K<sub>2</sub>CdGeSe<sub>3</sub>S (space group P2); r2SCAN; formation energy from the elements -0.97 eV atom⁻¹
CaTiAs<sub>2</sub>O<sub>8</sub> (space group P-3); PBEsol; formation energy from the elements -1.99 eV atom⁻¹
HfPtSe<sub>2</sub>Te<sub>2</sub> (space group P-3m1); LDA (remark: doubtful: it includes the strain energy of another functional's geometry); formation energy from the elements -0.59 eV atom⁻¹
Y<sub>8</sub>C<sub>2</sub>BiP<sub>3</sub> (space group Amm2); PBEsol; formation energy from the elements -0.81 eV atom⁻¹
KNa<sub>2</sub>Bi (space group Pmmn); LDA (remark: doubtful: it includes the strain energy of another functional's geometry); formation energy from the elements -0.42 eV atom⁻¹
Cu3Te2 (space group Cmcm); r2SCAN; formation energy from the elements 0.03 eV atom⁻¹
Ca3Au2Hg2Sb4 (space group P-3m1); TPSS (remark: doubtful: it includes the strain energy of another functional's geometry); formation energy from the elements -0.57 eV atom⁻¹
Y<sub>4</sub>RuNi<sub>3</sub> (space group I4/mmm), 50% unlike-species pairs, I4/mmm ordering; HSE06 (remark: doubtful: it includes the strain energy of another functional's geometry); formation energy from the elements -0.40 eV atom⁻¹
HfFeAs (space group P-62m); HSE06 (remark: not the ground state; doubtful); formation energy from the elements -0.65 eV atom⁻¹
Mo<sub>4</sub>Co<sub>3</sub>Ni<sub>3</sub> (space group P3m1); N12 (remark: doubtful: it includes the strain energy of another functional's geometry); formation energy from the elements 0.23 eV atom⁻¹
IrCo<sub>2</sub>AgAl<sub>4</sub> (space group C2); MACE-MPA-0 (machine-learned potential); formation energy from the elements -0.48 eV atom⁻¹
CdZn3Se3Te (space group Imm2); r2SCAN; formation energy from the elements -0.73 eV atom⁻¹